Simulation summary

Rb6I3BrCl2 (C2/m)
functional: r2SCAN+rVV10
principal EFG component Vzz at the Br site: -2.26 ×10²¹ V/m²
(Vxx − Vyy)/Vzz at the Br site: 0.03
absolute value of the nuclear quadrupole coupling constant of bromine: 16.8 MHz
highest Br NQR frequency: 8.42 MHz
principal EFG component Vzz at the Cl site: -0.70 ×10²¹ V/m²
(Vxx − Vyy)/Vzz at the Cl site: 0.04

tetragonal SrAg2Si2 (#129)
functional: DFT (r2SCAN)
average Bader volume per Sr atom: 18.5 Å^3
average Bader volume per Ag atom: 21.5 Å^3
average Bader volume per Si atom: 20.4 Å^3

tetragonal TbNi10Si2 (#129)
functional: DFT (r2SCAN)
remark: 4f levels left out
calculated Eg: 0.0 eV

tetragonal HfPt9Ga2 (#123)
functional: DFT (r2SCAN)
absolute value of the nuclear quadrupole coupling constant of gallium: 0.632 MHz
highest Ga NQR frequency: 0.316 MHz

orthorhombic Sc3HfSb4 (#65)
functional: r2SCAN+rVV10
C11: 139 GPa
C12: 25.2 GPa
C13: 76.2 GPa
C22: 192 GPa
C23: 24.9 GPa
C33: 139 GPa

BiCoO(AsO4) (P-1)
functional: r2SCAN+U
effective mass mn* for electrons 8° away from the a axis: 0.99 m0
electron effective mass at 13° from c*: 1.4 m0
me* at 13° from the (010) plane normal: 2.9 m0

orthorhombic KCu2H3 (#63)
functional: DFT (r2SCAN)
3p-projected electron count per K site in the occupied bands: 6.0
potassium 3p band centre (filled states only, valence band top at zero): -14.29 eV
3d-projected electron count per Cu site in the occupied bands: 9.8
copper 3d band centre (filled states only, valence band top at zero): -2.28 eV
1s-projected electron count per H site in the occupied bands: 1.4
hydrogen 1s band centre (filled states only, valence band top at zero): -4.53 eV

Ca2Cu3Ge (P63/mmc)
functional: DFT (r2SCAN)
mean Bader charge on calcium atoms: 1.30 e
mean Bader charge on copper atoms: -0.54 e
mean Bader charge on germanium atoms: -0.98 e

rhombohedral La8Ir3PdAu4 (#166)
functional: DFT (r2SCAN)
minimum La–Ir interatomic distance: 2.90 angstrom
minimum La–Pd interatomic distance: 2.99 angstrom
minimum La–Au interatomic distance: 3.11 angstrom

tetragonal Ba2AmS6 (#137)
functional: r2SCAN+rVV10
calculated Eg: 0.2 eV

orthorhombic CeMnSi2 (#63)
functional: DFT (r2SCAN)
average Bader volume per Ce atom: 20.5 Å^3
average Bader volume per Mn atom: 13.9 Å^3
average Bader volume per Si atom: 20.1 Å^3

triclinic MgMn5Cr(PO4)6 (#1)
functional: r2SCAN+U shifted to the HSE06 gap
direct optical absorption onset E_onset at 1 μm⁻¹: 3.07 eV
calculated absorption onset energy minus bandgap: 0.02 eV
direct optical absorption onset E_onset at 10 μm⁻¹: 3.13 eV
direct-transition absorption coefficient α(589 nm): 0.00 per μm
maximum theoretical PV efficiency for a 0.5-micrometer-thick absorber (direct absorption only): 3.7 %

BiInO3 (R-3)
functional: r2SCAN + spin-orbit coupling
energy separation of the spin-split valence bands: 0.00 meV
spin-splitting parameter α of the valence band: 0.00 eV Å
spin-splitting energy ΔE (CB): 0.00 meV
k-linear conduction-band spin-splitting coefficient: 0.00 eV Å

D019 Fe3Ge (P63/mmc)
functional: DFT (r2SCAN)
density of states at the Fermi energy: 0.53 per eV per atom

orthorhombic TiSn (#62)
functional: DFT (r2SCAN)
interband contribution to ε2 at 0.5 eV: 72
interband contribution to ε2 at 0.75 eV: 42
interband contribution to ε2 at 1 eV: 30
interband contribution to ε2 at 1.25 eV: 27
interband contribution to ε2 at 1.5 eV: 24
interband contribution to ε2 at 2 eV: 14

Fe3(PO4)2·4H2O (P21/c)
functional: r2SCAN+U
Pugh ratio (K/G): 2.17
longitudinal sound velocity: 6.03 km/s
transverse elastic wave velocity vt: 3.22 km/s
Debye-averaged speed of sound: 3.60 km/s
Debye temperature: 515 K
minimum lattice contribution to the thermal conductivity: 1.6 W/m·K

monoclinic AgScSi2O6 (#15)
functional: DFT (r2SCAN)
band gap pressure coefficient: 29.6 meV/GPa
calculated volumetric deformation potential of the energy gap: -3.59 eV
calculated aV (lowest direct gap): -2.81 eV
hydrostatic bulk modulus: 121 GPa

tetragonal Mn2FeB2 (#127)
functional: DFT (r2SCAN)
volume dependence of the magnetic moment, ∂ln m/∂ln V: 1.13
hydrostatic bulk modulus: 226 GPa

monoclinic Ca3Ni4Al2 (#12)
functional: DFT (r2SCAN)
C11: 98.8 GPa
C12: 40.6 GPa
C13: 44.0 GPa
C22: 135 GPa
C23: 56.0 GPa
C33: 110 GPa

orthorhombic Zn2MnBr6 (#72)
functional: r2SCAN+U+rVV10
E_f: -1.0 eV atom⁻¹

monoclinic RbAgHfSeS2 (#11)
functional: r2SCAN+rVV10
hole effective mass along the b axis: 0.44 m0
[101] hole mass: 1.3 m0
hole effective mass mh* at 9° to the [10−1] axis: 21 m0

monoclinic KSmGeSe4 (#4)
functional: r2SCAN+rVV10
average Bader volume per K atom: 22.1 Å^3
average Bader volume per Sm atom: 18.8 Å^3
average Bader volume per Ge atom: 14.6 Å^3
average Bader volume per Se atom: 36.0 Å^3

orthorhombic Na2SrVO(PO4)2 (#62)
functional: r2SCAN+U
distance to the convex hull: 0.0 meV/atom
density ρ: 3.59 g cm⁻³

cubic TiIrBi (#216)
functional: DFT (r2SCAN)
average Bader volume per Ti atom: 11.4 Å^3
average Bader volume per Ir atom: 25.6 Å^3
average Bader volume per Bi atom: 24.6 Å^3